Simulation summary

Within r²SCAN+rVV10, the antipolar Pbca phase of ZrO2 with 3.12% of the cations replaced by La, another 3.12% by Sc and 1.56% of the O atoms removed for charge compensation (stress-free, Zr30LaScO63 SQS supercell, one configuration) is found to have a V/N_cation of 33.90 Å3.